Simulation summary

We ran r2SCAN+rVV10 on Ni2SbTe3 (P21) and found that its calculated density is 8.13 g/cm3, its formation energy with respect to competing phases is 56 meV per atom, its cohesive energy (E_coh) is 3.55 eV per atom and its electronic DOS g(EF) is 0.55 per eV per atom.

We ran r2SCAN on Li3CaCd6 (P6/mmm) (spin-unpolarized) and found that its calculated density is 5.59 g/cm3, its cohesive energy (E_coh) is 1.53 eV per atom and its electronic DOS g(EF) is 0.363 per eV per atom.